Calculations on Nb2Se9 (space group No. 15) with r²SCAN+rVV10 yield a Bader partial charge averaged over Nb sites of 1.50 e and a Bader partial charge averaged over Se sites of -0.33 e.
With r2SCAN meta-GGA, we obtain for Ti2Ni2Sn (space group No. 127) a Bader partial charge averaged over Ti sites of 1.37 e, a Bader partial charge averaged over Ni sites of -1.16 e and a Bader partial charge averaged over Sn sites of -0.43 e.
With r²SCAN+rVV10, we obtain for BaCe2Si2S8 (space group No. 9) a Bader partial charge averaged over Ba sites of 1.53 e, a Bader partial charge averaged over Ce sites of 1.95 e, a Bader partial charge averaged over Si sites of 2.70 e and a Bader partial charge averaged over S sites of -1.35 e.
Calculations on Np2NCl3 (space group No. 12) with r²SCAN+U yield a Bader partial charge averaged over Np sites of 1.97 e, a Bader partial charge averaged over N sites of -1.72 e and a Bader partial charge averaged over Cl sites of -0.74 e.
With r2SCAN meta-GGA, we obtain for Ca2TiSn2O8 (space group No. 12) a Bader partial charge averaged over Ca sites of 1.63 e, a Bader partial charge averaged over Ti sites of 2.37 e, a Bader partial charge averaged over Sn sites of 2.52 e and a Bader partial charge averaged over O sites of -1.33 e.
Calculations on RbLiPdF6 (space group P312) with r2SCAN meta-GGA yield a Bader partial charge averaged over Rb sites of 0.94 e, a Bader partial charge averaged over Li sites of 0.92 e, a Bader partial charge averaged over Pd sites of 1.89 e and a Bader partial charge averaged over F sites of -0.63 e.
Calculations on Mg3PdCu2 (space group No. 123) with r2SCAN meta-GGA yield a Bader partial charge averaged over Mg sites of 1.56 e, a Bader partial charge averaged over Pd sites of -1.73 e and a Bader partial charge averaged over Cu sites of -1.48 e.
With r²SCAN+rVV10, we obtain for C14H12Br2O2 (space group No. 2) a Bader partial charge averaged over C sites of 0.13 e, a Bader partial charge averaged over H sites of 0.06 e, a Bader partial charge averaged over O sites of -1.19 e and a Bader partial charge averaged over Br sites of -0.08 e.
Calculations on NaLiAg2Cl4 (space group Pmn21) with r²SCAN+rVV10 yield a Bader partial charge averaged over Na sites of 0.88 e, a Bader partial charge averaged over Li sites of 0.92 e, a Bader partial charge averaged over Ag sites of 0.60 e and a Bader partial charge averaged over Cl sites of -0.75 e.
Calculations on C10H20MgO12 (space group P-1) with r²SCAN+rVV10 yield a Bader partial charge averaged over Mg sites of 1.78 e, a Bader partial charge averaged over H sites of 0.42 e, a Bader partial charge averaged over C sites of 0.52 e and a Bader partial charge averaged over O sites of -1.28 e.
With r2SCAN meta-GGA, we obtain for Ta6MoCr (space group No. 139) a Bader partial charge averaged over Ta sites of 0.14 e, a Bader partial charge averaged over Mo sites of -0.71 e and a Bader partial charge averaged over Cr sites of -0.13 e.
Calculations on ordered W0.25Mo0.75Se2 (space group No. 187) with r²SCAN+rVV10 yield a Bader partial charge averaged over W sites of 1.17 e, a Bader partial charge averaged over Mo sites of 1.06 e and a Bader partial charge averaged over Se sites of -0.54 e.
Calculations on TiAgAuIn (space group I-4m2) with r2SCAN meta-GGA yield a Bader partial charge averaged over Ti sites of 1.39 e, a Bader partial charge averaged over Ag sites of -0.55 e, a Bader partial charge averaged over Au sites of -1.24 e and a Bader partial charge averaged over In sites of 0.40 e.
Calculations on WB2 (space group Pmmn) with r2SCAN meta-GGA yield a Bader partial charge averaged over W sites of 1.01 e and a Bader partial charge averaged over B sites of -0.50 e.
Calculations on LiCaN (space group No. 62) with r2SCAN meta-GGA yield a Bader partial charge averaged over Li sites of 0.84 e, a Bader partial charge averaged over Ca sites of 1.38 e and a Bader partial charge averaged over N sites of -2.22 e.
With r2SCAN meta-GGA, we obtain for SrAlSn3 (space group C2/m) a Bader partial charge averaged over Sr sites of 1.37 e, a Bader partial charge averaged over Al sites of 0.37 e and a Bader partial charge averaged over Sn sites of -0.58 e.
Calculations on Rb3UPu2Te6 (space group No. 12) with r²SCAN+rVV10 yield a Bader partial charge averaged over Rb sites of 0.78 e, a Bader partial charge averaged over U sites of 1.75 e, a Bader partial charge averaged over Pu sites of 1.61 e and a Bader partial charge averaged over Te sites of -1.22 e.
With r2SCAN meta-GGA, we obtain for WCo2Ir (space group No. 40) a Bader partial charge averaged over W sites of 0.96 e, a Bader partial charge averaged over Co sites of -0.03 e and a Bader partial charge averaged over Ir sites of -0.89 e.
Calculations on Na5Tm4Si4O16F (space group No. 82) with r2SCAN meta-GGA yield a Bader partial charge averaged over Na sites of 0.89 e, a Bader partial charge averaged over Tm sites of 2.26 e, a Bader partial charge averaged over Si sites of 3.30 e, a Bader partial charge averaged over O sites of -1.61 e and a Bader partial charge averaged over F sites of -0.85 e.
Calculations on C7H7Cl2NO2S (space group No. 2) with r²SCAN+rVV10 yield a Bader partial charge averaged over C sites of 0.06 e, a Bader partial charge averaged over H sites of 0.16 e, a Bader partial charge averaged over O sites of -1.39 e, a Bader partial charge averaged over N sites of -1.44 e, a Bader partial charge averaged over S sites of 3.14 e and a Bader partial charge averaged over Cl sites of -0.24 e.
Calculations on Sr2Rh4Sn3Ge (space group P-4m2) with r2SCAN meta-GGA yield a Bader partial charge averaged over Sr sites of 1.41 e, a Bader partial charge averaged over Rh sites of -0.90 e, a Bader partial charge averaged over Sn sites of 0.27 e and a Bader partial charge averaged over Ge sites of -0.02 e.
Calculations on CuAuZn3 (space group Cmcm) with r2SCAN meta-GGA yield a Bader partial charge averaged over Cu sites of 0.09 e, a Bader partial charge averaged over Au sites of -0.83 e and a Bader partial charge averaged over Zn sites of 0.25 e.
With r2SCAN meta-GGA, we obtain for Ti2MnCoRh2Ga2 (space group No. 115) a Bader partial charge averaged over Ti sites of 1.38 e, a Bader partial charge averaged over Mn sites of 0.20 e, a Bader partial charge averaged over Co sites of -0.31 e, a Bader partial charge averaged over Rh sites of -1.34 e and a Bader partial charge averaged over Ga sites of 0.02 e.
With r²SCAN+rVV10, we obtain for AgV4S8 (space group No. 6) a Bader partial charge averaged over Ag sites of 0.47 e, a Bader partial charge averaged over V sites of 1.49 e and a Bader partial charge averaged over S sites of -0.81 e.
With r2SCAN meta-GGA, we obtain for YTiSn (space group No. 129) a Bader partial charge averaged over Y sites of 1.53 e, a Bader partial charge averaged over Ti sites of 0.70 e and a Bader partial charge averaged over Sn sites of -2.23 e.
Calculations on Pd14ZnBi (space group No. 123) with r2SCAN meta-GGA yield a Bader partial charge averaged over Pd sites of -0.10 e, a Bader partial charge averaged over Zn sites of 0.58 e and a Bader partial charge averaged over Bi sites of 0.77 e.
With r²SCAN+rVV10, we obtain for PuH2I3 (space group No. 2) a Bader partial charge averaged over Pu sites of 1.75 e, a Bader partial charge averaged over H sites of -0.01 e and a Bader partial charge averaged over I sites of -0.58 e.
Calculations on C16H14N2O3 (space group P-1) with r²SCAN+rVV10 yield a Bader partial charge averaged over C sites of 0.30 e, a Bader partial charge averaged over H sites of 0.10 e, a Bader partial charge averaged over O sites of -1.21 e and a Bader partial charge averaged over N sites of -1.33 e.
With r2SCAN meta-GGA, we obtain for Y5GeSe4 (space group No. 71) a Bader partial charge averaged over Y sites of 1.72 e, a Bader partial charge averaged over Ge sites of -2.16 e and a Bader partial charge averaged over Se sites of -1.61 e.
With r2SCAN meta-GGA, we obtain for CaAu2Ge2 (space group No. 139) a Bader partial charge averaged over Ca sites of 1.46 e, a Bader partial charge averaged over Au sites of -0.69 e and a Bader partial charge averaged over Ge sites of -0.04 e.
Calculations on TiV2Au (space group No. 131) with r2SCAN meta-GGA yield a Bader partial charge averaged over Ti sites of 1.01 e, a Bader partial charge averaged over V sites of 0.58 e and a Bader partial charge averaged over Au sites of -2.17 e.
Calculations on LiTlTeS3 (space group No. 63) with r2SCAN meta-GGA yield a Bader partial charge averaged over Li sites of 0.88 e, a Bader partial charge averaged over Tl sites of 0.63 e, a Bader partial charge averaged over Te sites of 1.20 e and a Bader partial charge averaged over S sites of -0.90 e.